DFT results

GGA-PBEsol predicts that monoclinic Sc4Si3GeO14 (Pm) has a ΔHf of -3.0 eV atom⁻¹.
PET-OMat-S (machine-learned potential) gives AgAl3 (P4/nmm) a ΔHf of 0.0 eV atom⁻¹.
WC predicts that cubic Zn2AuTa (Fm-3m) has a ΔHf of 0.1 eV atom⁻¹.
PET-OMat-S (machine-learned potential) predicts that NbWSnP (Imm2) has a ΔHf of -0.1 eV atom⁻¹.
SCAN+rVV10 predicts that BaMg4Ge2Si (P4/mmm) has a ΔHf of -0.4 eV atom⁻¹.
PET-OMat-S (machine-learned potential) gives tetragonal CoMo2Ta3 (P4/mmm) a ΔHf of -0.2 eV atom⁻¹.
DFT-LDA predicts that hexagonal NiRh2Mo3 (P-6m2) has a ΔHf of 0.0 eV atom⁻¹.
WC predicts that cubic IrGe2 (Fm-3m) has a ΔHf of -0.3 eV atom⁻¹.
MACE-MPA-0+D3(BJ) (machine-learned potential) gives trigonal NaLiH6PtO6 (P3) a ΔHf of -1.3 eV atom⁻¹.
r²SCAN predicts that monoclinic Al3Cu3Se4S2 (Cm) has a ΔHf of -0.7 eV atom⁻¹.
r²SCAN gives trigonal Ge3S2Se4 (P-3m1) (remark: doubtful: it includes the strain energy of another functional's geometry) a ΔHf of -0.2 eV atom⁻¹.
r²SCAN gives rhombohedral BiRb2KF6 (R3) a ΔHf of -2.8 eV atom⁻¹.